Computed values

## Tl5BiSe4 [No. 12], (010) facet, film 8.6 angstroms in thickness
HSE06 results
conduction band minimum below the vacuum level: 3.38 eV

## MnPd4Zn3 [No. 47]
PET-OMat-S (machine-learned potential) results
B_0: 136 GPa

## Y2Sc3In2N7 [No. 107], O_{N} (next to 5 Sc and 1 Y), x_O = 7.14%
HSE06 results
remark: doubtful
theoretical widest gap in the density of states around E_F: 0.814 eV

## CsBr3 [No. 62]
SevenNet-0 (machine-learned potential) results
volume: 42.9 Å3/atom

## PtS2O8 [No. 12], Cu_{i}^0, periodic cell with 33 atoms
r2SCAN+D3(BJ) results
net spin magnetic moment per cell: 1 μ_B
maximum site-projected spin moment: 0.578 μ_B

## K2SrSnBr6 [No. 146], Pb_{Sn}, 1 of 4 replaced
HSE06 results
theoretical widest gap in the density of states around E_F: 4.183 eV
theoretical gap between the highest occupied and lowest unoccupied levels: 4.183 eV

## LiBr [F-43m]
DD-RSH-CAM results
theoretical widest gap in the density of states around E_F: 8.155 eV
theoretical gap between the highest occupied and lowest unoccupied levels: 8.155 eV
experimental value: LiBr (Fm-3m): band gap 7.9 eV

## ZnSnSbBi [No. 160], (11-20) facet, film 6.8 angstroms in thickness
HSE06 results
theoretical energy band gap: 0.00 eV

## CoCu2Al [No. 160], (11-20) facet, film 5.2 angstroms in thickness
r²SCAN results
remark: doubtful: it includes the strain energy of another functional's geometry
surface energy per unit area: 1.65 J m-2

## NiBiTe [No. 31]
MACE-MPA-0 (machine-learned potential) results
remark: without LO-TO splitting
highest Γ-point phonon frequency: 196 cm⁻¹

## sphalerite ZnTe, Ir_{Zn}, 1 of 16 replaced
HISS results
theoretical widest gap in the density of states around E_F: 1.565 eV
theoretical gap between the highest occupied and lowest unoccupied levels: 1.565 eV
net spin magnetic moment per cell: 3 μ_B
maximum site-projected spin moment: 1.735 μ_B
experimental value: undoped ZnTe (sphalerite, F-43m): band gap 2.25 eV (at Γ)

## VIr2Zn [No. 123], (110) facet, film 7.9 angstroms in thickness
rev-vdW-DF2 results
remark: doubtful: it includes the strain energy of another functional's geometry
surface energy per unit area: 2.70 J m-2

## TiV5Mo2 [No. 139]
HSE06 results
volume: 14.0 Å3/atom

## MnFe2PtNi2 [No. 6], Li_{Ni} (next to 6 Fe, 2 Mn, 3 Ni and 1 Pt), x_Li = 25%
PBEsol results
remark: doubtful: the k-mesh, or the interpolation on it, may be too coarse
net spin magnetic moment per cell: 19.49 μ_B

## TlF [Pmmn]
HSE06 results
theoretical energy band gap: 3.95 eV

## PdNiCu2 [No. 166]
EAM (force field) results
B_0: 135 GPa

## In3GaSb4 [P-4m2], neutral Sb interstitial, 32-atom cell
HSE06 results
theoretical gap between the highest occupied and lowest unoccupied levels: 0.000 eV

## FeCo3Ni3 [No. 176]
r²SCAN results
cell length a: 6.562 Å
length of lattice vector c: 4.026 Å
D_calc: 9.043 g/cc
average nearest-neighbour interatomic distance: 2.453 Å
minimum atomic pair distance r_min: 2.436 Å

## Hf6CN [No. 163]
MS-B86bl results
mean density of states in a window of roughly ±0.4 eV centred on E_F: 0.729 states/eV per atom

## Mg4Cd4Zn8AsTe15 [No. 8]
r2SCAN+D3(BJ) results
theoretical widest gap in the density of states around E_F: 1.693 eV
theoretical gap between the highest occupied and lowest unoccupied levels: 0.000 eV

## ordered AlSb0.375P0.625 [No. 5]
PBEsol results
average electron effective mass: 0.40 m0

## WMo2O8 [No. 164]
r2SCAN+rVV10 results
cell length a: 5.652 Å
length of lattice vector c: 5.989 Å
D_calc: 5.049 g/cc
average nearest-neighbour interatomic distance: 1.791 Å
mean interlayer distance: 5.989 Å

## Zr6GaBi2 [No. 189]
r²SCAN results
cell length a: 7.711 Å
length of lattice vector c: 3.993 Å

## ordered BaZr0.5Ti0.5O3 [No. 99], V_{O}^0 (next to 1 Ti and 1 Zr), periodic cell with 30 atoms
r²SCAN results
average outward displacement of the defect's nearest neighbors: 0.120 Å
largest displacement of a host atom: 0.135 Å

## La3Bi2S [P-3m1], (11-20) surface, 4.5 Å film
HSE06 results
work function: 2.91 eV

## Mn3O4 [No. 88], V_{O}^0, periodic cell with 28 atoms
B3PW91 results
theoretical widest gap in the density of states around E_F: 1.696 eV
theoretical gap between the highest occupied and lowest unoccupied levels: 1.696 eV
net spin magnetic moment per cell: 12 μ_B
maximum site-projected spin moment: 4.559 μ_B

## Mn6CN2 [No. 162], H_{i}^0, periodic cell with 27 atoms
r²SCAN results
largest displacement of a host atom: 0.066 Å

## NiCuTe [P4/nmm], (001) surface, 17.3 Å film
HSE03 results
mean density of states in a window of roughly ±0.2 eV centred on E_F: 0.399 states/eV per atom

## Cu2Si [No. 189], (10-10) facet, film 9.9 angstroms in thickness
LDA results
remark: doubtful: it includes the strain energy of another functional's geometry
surface energy per unit area: 1.40 J m-2

## PuSe [Fm-3m]
rVV10 results
B_0: 63 GPa
experimental value: bulk modulus 98 GPa

## Gd2S3-type Y2O3 [Pnma], (001) surface, 19.2 Å film
PBEsol results
surface energy per unit area: 1.94 J m-2
experimental value: Y2O3 (cubic, Ia-3): mean surface energy 1.66 J/m² (surface enthalpy)

## In3Ga4AsSb6 [No. 1]
TPSS results
remark: doubtful: the k-points may have missed a band edge, or a crossing of bands
theoretical gap between the highest occupied and lowest unoccupied levels: 0.086 eV